Computed values

crystal & space group & system & functional & remark & result \\
\hline
Sr2ScBiO6 & R-3, no. 148 & - & r²SCAN & - & V/N 13.8 Å³/atom \\
ZrTa3C4 & Pmmm, no. 47 & neutral Ta monovacancy (V_Ta) (site 2 of 2), vs. pure elements, 32 atoms/cell & r2SCAN+SOC & doubtful & formation energy E_f 4.81 eV \\
BiAs3Se6 & P21/m, no. 11 & - & PET-MAD-S 1.6 (machine-learned potential) & - & formation energy -0.17 eV/atom \\
PtNiCuAl3 & P3m1, no. 156 & neutral Al monovacancy (V_Al) (next to 6 Al, 3 Cu, 2 Ni and 3 Pt), vs. pure elements, 36 atoms/cell & HSE06 & doubtful: it includes the strain energy of another functional's geometry & formation energy E_f 0.88 eV \\
Pt5Se9Te & P1, no. 1 & - & HSE06 & - & average DOS within approximately ±0.4 eV of the Fermi level 0.181 states/eV per atom \\
TaNb2C2 & R-3m & - & PET-OMat-S (machine-learned potential) & - & C44 101.5 GPa; ν_VRH 0.290; longitudinal wave speed c_L in a polycrystal 6.355 km/s; transverse wave speed c_T in a polycrystalline solid 3.458 km/s; θ_D^el 487.7 K \\
B19 TiAu martensite & - & (100)-oriented surface, 13.8 Å thick & PBEsol & - & net spin moment 0.33 Bohr magnetons per atom \\
CsRbTlSb & Imm2, no. 44 & (010)-oriented surface, 6.2 Å thick & HSEsol & - & electron affinity (EA) 0.99 eV \\
Zr7As4 & P-1, no. 2 & neutral As monovacancy (V_As) (site 3 of 4), supercell of 44 atoms & HSE06 & - & average DOS within approximately ±0.4 eV of the Fermi level 0.538 states/eV per atom \\
Zr2TaGe2 & P4/mbm, no. 127 & (100)-oriented surface, 3.5 Å thick & WC & - & E_vac − E_F 3.97 eV \\
SrCuBiSe3 & P21/m, no. 11 & (010)-oriented surface, 8.2 Å thick & r2SCAN+SOC & doubtful: it includes the strain energy of another functional's geometry & E_surf 0.46 J m⁻² \\
Rb6Ag3Cr3Se2Cl16 & P1, no. 1 & middle pair & PBEsol & - & total spin moment m_s of the cell 7 μB; maximum site-projected spin moment 2.771 μB; pairwise interaction energy ΔE_int (positive = repulsive) -0.538 eV \\
Sc6IrAs2 & P-62m, no. 189 & (10-10)-oriented surface, 12.6 Å thick & LDA & doubtful: it includes the strain energy of another functional's geometry & E_surf 1.22 J m⁻² \\
RuPtP & - & thin (110)-oriented layer, thickness ≈ 8 Å, Ir substituted for the outermost Pt & HISS+SOC & - & E_vac − E_F 5.00 eV \\
Y3AgIn5 & P31m, no. 157 & neutral Y monovacancy (V_Y), supercell of 27 atoms & HSE06 & - & average DOS within approximately ±0.4 eV of the Fermi level 0.328 states/eV per atom \\
YZnPS & R-3m, no. 166 & - & r2SCAN+D3(BJ)-ATM & - & harmonic average of the effective mass of holes over crystal directions 0.330 m0 \\
VFe2Pt3 & P4/mmm, no. 123 & - & PET-OMat-S (machine-learned potential) & without LO-TO splitting & highest Γ-point phonon frequency 272 cm^-1 \\
Ag2ClBr & I-42d, no. 122 & - & r²SCAN & - & calculated band-gap energy 1.54 eV \\
La2Ir4InGa3 & P-4m2, no. 115 & Tl-for-In substitution (Tl_In), substitution level 1/4 & r2SCAN+SOC & doubtful: it includes the strain energy of another functional's geometry & ΔE_sub 0.97 eV \\
SrIr2SnSb & P4/nmm, no. 129 & (100)-oriented surface, 6.6 Å thick & PBEsol & - & E_vac − E_F 3.83 eV \\
YAlO3 & Pnma & Cr substituting for Al, 1 in 8 & mBJ & - & total spin moment m_s of the cell 3 μB; maximum site-projected spin moment 2.703 μB \\
ZrTiCu & P4/nmm, no. 129 & vanadium-for-Ti substitution, substitution level 1/8 & PBEsol & - & average DOS within approximately ±0.4 eV of the Fermi level 0.839 states/eV per atom \\
NaMg2AlSe4 & I-42m, no. 121 & (100)-oriented surface, 9.4 Å thick & r²SCAN & - & E_vac − E_VBM 5.81 eV \\
Au2Cu3 & R-3m, no. 166 & (0001)-oriented surface, 10.7 Å thick & PBEsol & doubtful & E_vac − E_F 4.78 eV \\